## Ta2AgPd3Cu2 in #139
r2SCAN results
remark: doubtful
TaAg2Cu–TaPd2Cu mixing energy (P4/mmm endmembers as reference): 0.996 meV/atom

## Ta4Ag7PdCu4 in #107
PBEsol results
remark: doubtful
TaAg2Cu–TaPd2Cu mixing energy (P4/mmm endmembers as reference): -0.938 meV/atom